{"formula": "AlB2-type B2Mn", "case": "C_B defect, 1 in 16", "xc": "GGA-PBE", "electronic DOS in a window of about ±0.4 eV centered on the Fermi energy [states/eV per atom]": 0.325, "total spin moment per cell [μ_B]": 0.000, "highest spin moment of any atom [μ_B]": 2.383}